At the r²SCAN-L level, a neutral selenium vacancy (site 3 of 3) in monoclinic WSn₃S₄Se₄ [Cm, no. 8] (24-site supercell, all Δμ = 0 relative to the elemental phases) (remark: doubtful: it includes the strain energy of another functional's geometry) shows a formation energy of 1.33 eV.

According to hybrid DFT (HSE06), a neutral Nb-on-Zr antisite (next to 6 N) in Zr4NbCN4 [R-3m] (30-atom cell, from the pure elements) (remark: doubtful: it includes the strain energy of another functional's geometry) has a formation energy of 1.27 eV.